First-principles data

* chromium vanadium oxide (CrV3O8) in Cm, No. 8: r2SCAN + SOC magnetic anisotropy constant 0.032 MJ/m³, magnetic anisotropy energy 0.0068 meV per magnetic atom, spin magnetisation 0.43 T